Calculated properties

G0W0@ωB97X-D3(BJ)//ωB97X-D3(BJ) run on gaseous AuBr, name: gold monobromide (remark: not checked against measurements) finished: binding energy of the occupied level numbered 1 from the HOMO, degenerate sets counted once = 9.8 eV, binding energy of the occupied level numbered 2 from the HOMO, degenerate sets counted once = 10.5 eV, binding energy of the occupied level numbered 3 from the HOMO, degenerate sets counted once = 11.9 eV, binding energy of the occupied level numbered 4 from the HOMO, degenerate sets counted once = 12.7 eV, binding energy of the occupied level numbered 5 from the HOMO, degenerate sets counted once = 13.3 eV, binding energy of the occupied level numbered 6 from the HOMO, degenerate sets counted once = 23.3 eV
HSE06 on r²SCAN geometries run on amorphous In-Ga-Zn oxide (In:Ga:Zn = 3:2:1), Zn atom (bonded to 5 O; 3.91 Å from the defect) at an O vacancy holding one H (charge -1; as H on metal; the missing O was bonded to 2 In, 1 Ga and 1 Zn; nearest metals Zn at 1.8 Å, Ga at 2.0 Å, In at 2.2 Å, In at 2.6 Å and In at 3.3 Å) (remark: such values missed their lab check; a learned potential made the glass; it may ionize in a larger cell; metals trap two of the electrons, and in HSE06 such forms are almost never as stable as charge +1; includes a lasting rearrangement of the glass) finished: electric quadrupole interaction constant C_Q(⁶⁷Zn) = -10.8 MHz
RPBE ΔSCF on r²SCAN+rVV10 geometries run on clean NiSi(010) surface (indexed in Pnma with b as the shortest axis), surface Ni atom (bonded to H and 4 Si, and to C and B of the adsorbate; 0.2 Å above the adsorbate-free surface's top heavy atom) beside intact adsorbed BMe3, coverage 0.89 per nm² (remark: its lab check passed, but had no case like this; the thin slab distorts; the surface is metastable, as it has a lower form) finished: XPS chemical shift of Ni 2p3/2 from the substrate component = -0.57 eV
LAK on r²SCAN geometries run on indium zinc oxide (amorphous, 1 In per 5 Zn), H atom (neighbours In at 1.78 Å (which has 5 O); nearest O at 2.61 and 2.73 Å) at interstitial H (charge -1; as H on metal; nearest metals In at 1.8 Å, Zn at 2.7 Å, In at 2.8 Å, Zn at 2.9 Å and Zn at 2.9 Å) (remark: such values missed their lab check, which had only other elements; a learned potential made the glass; usually not the lowest form at this charge; includes a lasting rearrangement of the glass) finished: C_Q(²H) = 0.048 MHz, ηQ = 0.05
r²SCAN-D4/SMD//B3LYP-D4 run on cleavage of the Si–N bond in the silicon nitride model cluster Si(NH2)2F-N(SiH3)2 by aqueous OH⁻ in the presence of N(CH3)4⁺, 3 further explicit waters, etchant at 1 mol/L, its parts already together, associative path (remark: this method missed its lab check; ωB97M-V's Si-N barriers are far below those from measured etch rates) finished: Δ‡G at 25 °C (greatest increase from the reactants or any preceding local minimum) = 49.2 kJ/mol, log10 of the Eyring rate constant per bond (s⁻¹) at 25 °C and 1 M preassociated etchant = 4.2
r²SCAN+rVV10 run on an α-In2Se3-type monolayer of In2S2Se (S-In-Se-In-S from the bottom), in a form with sixfold metals and the middle anion off-centre, on its own relaxed lattice (remark: not checked against measurements) finished: ΔE relative to the polar phase = -90.63 meV per 5-atom cell
B3LYP-D4/C-PCM run on the aqueous cleavage of the Si-Ge bond of SiH2(GeH3)-GeH3 (a cluster model of SiGe) by F⁻ with NH4⁺, 3 further explicit waters, etchant at 1 mol/L, its parts already together, associative path (remark: this method missed its lab check; ωB97M-V's barriers for Ge and SiGe are far above those from measured etch rates) finished: free-energy increase ΔG at 25 °C between the two states identified by ωB97M-V as setting the barrier = 105.8 kJ/mol
r²SCAN+rVV10 run on dangling bond on a C atom bonded to three C, near the interface of SiO2 on diamond(111), 0.7 Å into the diamond from interface 1, total charge 0, reaction: C• + HF → C-F + H (remark: one path at one site in one model; not checked against measurements) finished: Ea (forward) = 2.96 eV, reverse barrier = 0.83 eV, energy change of the reaction (products minus reactants) = 2.13 eV
ωB97M-V/SMD//B3LYP-D4 run on Si(SiH3)2F-H cluster (silicon model) with its Si-H bond oxidized by H2O2 and NH3 in aqueous solution, 3 further explicit waters, etchant at 1 mol/L, its parts already together, multistep oxidation (remark: this method missed its lab check; probably too high, as this functional overestimates saddles with a long O-O bond) finished: TS2 electronic energy relative to the reactant asymptote, concerted H-O formation with Si-H and O-O cleavage = 8.8 kJ/mol
ωB97M(2) with measured sublimation enthalpies run on the reaction IrCp(CO)2(g) + 9/5 N2H4(g) → Ir(s) + 18/5 HCN(g) + 2 CO(g) + 3/2 H2(g) + 7/5 CH4(g) (remark: the same calculation in ωB97M-V missed its lab check) finished: ΔrH(298 K) = 2.28 eV
RPBE on r²SCAN geometries run on WN in Pm-3m, no. 221, interstitial chromium atom (Cr_i) (remark: not checked against measurements) finished: solution energy of Cr relative to bulk Cr = -0.34 eV
RPBE ΔSCF on r²SCAN+rVV10 geometries run on uncovered, distorted (100) face of TaN in its cubic phase, Cl atom (bonded to Ta of the surface) of reacted GaCl3 (split into Cl2Ga (on Ta) and Cl (on Ta)), coverage 0.65 per nm² (remark: its lab check passed, but had no case like this; the thin slab distorts; the surface is metastable, as it has a lower form; the slab is probably too thin, so it may be 0.4 eV off; other products may be lower) finished: Cl 2p3/2 BE (vs. EF, one-point calibration to experiment) = 198.42 eV
r²SCAN on HSE06 geometries run on diamond cubic Si in Fd-3m, Au on Si's site next to Bi on Si's site, charge +1, spin 3/2, about C3v symmetry, nucleus: Si with 4 Si at 2.35 to 2.36 Å, 5.69 Å from the atom with the most spin, mean of 3 alike (remark: the ground state is unsure) finished: Voronoi atomic spin population ρ = 0.040 electrons
r²SCAN+rVV10 run on otherwise uncovered (110) surface of GaAs, reaction H* + H* → H2(g) (recombinative desorption) at two bonded surface atoms (Ga-H and Bi-H), 1.35 nm² cell (remark: not checked against measurements) finished: reaction energy including product desorption = -0.46 eV, surface reaction energy excluding product desorption = -0.54 eV, energy cost of desorbing the gaseous product from the surface = 0.07 eV
LAK on r²SCAN geometries run on bulk BP (F-43m) in which Ge substitutes for 3.12% of the P (N_Ge = 1.3×10²¹ cm⁻³), periodic array of neutral dopants, at the undoped r2SCAN lattice, no spin-orbit coupling (remark: not checked against measurements) finished: shift of the lowest split CBM level upon doping = 0.067 eV, spectral weight (split conduction band edge, lowest level) = 89 %, energy of the second-lowest split conduction-band-edge level in the doped crystal relative to the undoped edge = 0.195 eV, unfolded spectral weight of the second-lowest component of the split conduction band minimum = 9 %
DLPNO-CCSD(T)/CBS//B3LYP-D4 plus ωB97M-V/SMD solvation run on GeH3-H with its Ge-H bond oxidized by H2O2 and F⁻ in aqueous solution, 3 further explicit waters, etchant at 1 mol/L, its parts already together, one-step oxidation (remark: this method missed its lab check; another saddle is lower in this method; ωB97M-V's barriers for Ge and SiGe are far above those from measured etch rates) finished: Δ‡G at 25 °C (greatest increase from the reactants or any preceding local minimum) = 165.0 kJ/mol, log10 of the Eyring rate constant per bond (s⁻¹) at 25 °C and 1 M preassociated etchant = -16.1
r²SCAN on HSE06 geometries run on wurtzite GaN in P63mc, no. 186, manganese-zinc pair (MnGa–ZnGa), charge +1, spin 1, about Cs symmetry, nucleus: Ga with 4 N at 1.90 to 2.04 Å, 3.22 Å from the atom with the most spin, mean of 2 alike (remark: the isotropic part lacks core polarization; in a test radical the isotropic part was over 25% off the all-electron value) finished: isotropic hf interaction constant a of ⁶⁹Ga = 25.4 MHz, ⁶⁹Ga anisotropic hyperfine parameter b (A∥ = a + 2b) = 2.01 MHz
ωB97X-D3(BJ) run on TS for the gas-phase reaction MoOF4 + (CH3)2NNH2 → MoO(CH3N(CH3)NH)F3 + HF, a protolysis, singlet path finished: imag. freq. (abs. value) = 816 1/cm, Hirshfeld partial charge summed over the first reactant's atoms = -0.42 e
r²SCAN on HSE06 geometries run on monoclinic ZrO2, nitrogen-scandium pair (NO–ScZr), charge -1, spin 1/2, on the O site with 4 Zr at a mean 2.21 Å, about C1 symmetry, nucleus: Zr with 6 O at 2.09 to 2.25 Å and 1 N at 2.21 Å, 2.21 Å from the atom with the most spin (remark: this charge is never the stable one; the isotropic part is numerically unsure by about 3 MHz; the isotropic part lacks core polarization; in a test radical the isotropic part was over 25% off the all-electron value) finished: ⁹¹Zr isotropic hyperfine coupling constant = 11.6 MHz
r²SCAN+rVV10 run on m-HfO2 (-111) slab in vacuum (P21/c, 6 cation layers), with 2 H2O taken up on each face, doped with 2 Y for Hf and 1 O vacancy per 44 Å² cell, dopants in the second cation layer (remark: not checked against measurements; sensitive to the arrangement of H; the k-mesh can miss a band edge) finished: IE (dopant-side face) = 6.42 eV, far-side ionization potential (IP) = 6.50 eV, electron affinity (EA) at the face closest to the dopants = 1.84 eV, E_vac − E_CBM at the far surface = 1.92 eV, computed band gap (counting any surface states) = 4.58 eV
r²SCAN+rVV10 run on In(acac)3 adsorbed on hydroxylated bixbyite In2O3(111), with 3.4 bridging OH per nm², coverage 0.56 per nm², intact (remark: partly dissociated, with a bond stretched by over 18%; a bond of the surface opens) finished: deformation energy of the substrate = 1.97 eV, adsorbate strain energy (distortion/interaction analysis) = 4.47 eV, interaction energy of the deformed adsorbate and surface = -8.89 eV, ΔEc,nl on adsorption (nonlocal dispersion term) = -1.24 eV
PBEsol ΔSCF on r²SCAN+rVV10 geometries run on hexagonal La2O3(0001) hydroxylated to 10.0 OH groups/nm², Cl atom (in Cl3Si; bonded to Si; one of 3 alike) of reacted SiCl4 (split into Cl3Si (on O) and Cl (on La)), coverage 0.83 per nm² (remark: its lab check passed, but had no case like this; one of several forms of this termination; the surface is metastable, as it has a lower form; other products may be lower; a little less sure, as it converged slowly) finished: BE(Cl 2p3/2) relative to E_vac of the surface prior to adsorption (single-line experimental calibration) = 203.78 eV
TASK on r²SCAN geometries run on AlP (space group F-43m) doped with 7.6×10²⁰ cm⁻³ Se occupying 3.12% of the P sublattice, periodic array of neutral dopants, at the undoped r2SCAN lattice, no spin-orbit coupling (remark: the same calculation in HSE06 missed its lab check) finished: optical effective mass of the undoped host in the rigid-band approximation at the same electron concentration = 0.405 m0, unscreened plasma energy Ep for an equal density of conduction electrons in the frozen band structure of the undoped crystal = 1.61 eV
DFT-r2SCAN run on In-Ga-Zn oxide (amorphous, 1:3:2 metal atomic ratio), Zn atom (with a share of the trapped electrons; neighbours O at 1.94 and 1.98 Å; nearest metal Ga at 2.43 Å; 1.22 Å from the defect) at an O vacancy with one H 3.9 Å away (charge -1; as H on metal; the missing O was bonded to 2 Ga and 1 Zn; the metals nearest to the vacant site are Zn at 1.2 Å, Ga at 1.8 Å, Ga at 2.2 Å, Zn at 3.1 Å and Zn at 3.6 Å) (remark: a learned potential made the glass; metals trap two of the electrons, and in HSE06 such forms are almost never as stable as charge +1; includes a lasting rearrangement of the glass) finished: gain ΔNs in sphere-integrated s-state occupation, referenced to the same atom in the defect-free system = 0.12
TASK run on C interstitial near the nitrided SiO2/4H-SiC interface on the polar faces, 5.4 Å into the 4H-SiC from interface 2, the C face, (000-1), of 4H-SiC against nitrided SiO2, bonded to 1 C + 2 Si at charge +2, bonded to 4 Si at charge -2 (remark: one site in one model; the same calculation in HSE06 missed its lab check) finished: effective U for charge state +1 = 0.66 eV, effective U for charge state 0 = 1.20 eV
PBEsol ΔSCF on r²SCAN geometries run on beta-Si3N4, hafnium-magnesium pair (HfSi–MgSi), charge -2, atom: Mg with 4 N at 1.92 to 1.98 Å, part of the defect (remark: such values missed their lab check, which had only other elements; the frozen core may make Mg's shifts 10 to 20% too large) finished: ΔEB(Mg 2p) relative to Mg_Si (q = -2) = 0.14 eV
B3LYP-D4/C-PCM run on the second transition state in the aqueous cleavage of the Si-N bond of Si(NH2)(OH)2-NH2 (a cluster model of silicon nitride) by H3PO4, 3 further explicit waters, etchant at 1 mol/L, associative path; at this point: H transfer finished: Si-N bond distance (bond to the leaving group) = 1.785 angstrom, unsigned wavenumber of the imaginary mode = 217 1/cm
PBEsol on rescaled r²SCAN geometries run on PbSe in Fm-3m, cleavage on the (111) plane, with a stepped cut in a cell of 4.37 × 7.57 Å (remark: not checked against measurements; may be of another magnetic state; may depend on the slab's thickness) finished: relaxed work of separation W_sep for the lowest-energy structure found with r2SCAN (both surfaces combined) = 0.869 J/m^2
transition-state theory with Eckart tunneling on PW6B95-D3(BJ)//ωB97X-D3(BJ) run on gas-phase reaction between ScBr3 and CH3 yielding ScBr2 and CH3Br by abstraction (remark: not checked against measurements; in ωB97M-V at 300 °C it's limited by the products' separation, so only an upper bound) finished: log10 k at 100 °C (high-pressure limit, k in cm³ molecule⁻¹ s⁻¹) = -27.3, log10 k at 200 °C (high-pressure limit, k in cm³ molecule⁻¹ s⁻¹) = -23.5, log10 k at 300 °C (high-pressure limit, k in cm³ molecule⁻¹ s⁻¹) = -21.0, log10 k at 400 °C (high-pressure limit, k in cm³ molecule⁻¹ s⁻¹) = -19.3
transition-state theory on r²SCAN+rVV10 with PBEsol's prefactor run on single Zr atom adsorbed at the B step edge (triangular microfacet) of Ru(0001) (remark: this method missed its lab check on barriers; the program warned about an electronic state; the slab's magnetism may be an artefact) finished: hopping rate per path for step descent at 25 °C = 7.6e-05 s⁻¹, hopping rate per path for step descent at 100 °C = 0.16 s⁻¹, hopping rate per path for step descent at 250 °C = 940 s⁻¹, hopping rate per path for step descent at 400 °C = 120000 s⁻¹
DFT-HSE06 run on adsorbed Ni adatom on a free-standing single puckered layer of SnS (remark: the defect holds the carrier little better than the perfect sheet does; the same atoms are lower as another defect; an unsure charge correction; a charge is only barely stable; such values missed their lab check) finished: trap level Et − Ev (+2/+1) = 0.02 eV, trap depth Ec − Et (+2/+1) = 2.21 eV, defect level ε(+2/+1) with respect to the vacuum level = -5.19 eV
BEEF-vdW on rev-vdW-DF2 geometries run on bare β-Ga2O3(010), ordered monolayer of the phosphonic acid C18H39O3P (R-PO(OH)2 → RPO3H* + H*, R = octadecyl, H* on a surface anion), 1.46 molecules per nm², 1 per cell (remark: not checked against measurements; the uncoated surface has a lower, rebuilt form; protons moved, so the layer isn't quite the equation's product) finished: ΔE_rxn per molecule (vs uncoated surface + gas, negative if favourable) = -4.88 eV